Computed values

r²SCAN gives monoclinic AlO3Sc (Cm, No. 8) (remark: doubtful) a harmonic average of the effective mass of holes over crystal directions of 1.708 mₑ.
GGA-PBE gives monoclinic F8SbTa (C2/m, No. 12) (remark: doubtful) a harmonic average of the effective mass of holes over crystal directions of 0.738 mₑ.
LDA gives orthorhombic ordered Hf0.25Zr0.5Ti0.25O2 (C222, No. 21) (remark: doubtful) a harmonic average of the effective mass of holes over crystal directions of 2.647 mₑ.
GGA-PBE gives Mg2CdZnO4 (Pm) (-1.6% biaxial strain in the (001) plane) (remark: doubtful) a harmonic average of the effective mass of holes over crystal directions of 0.850 mₑ.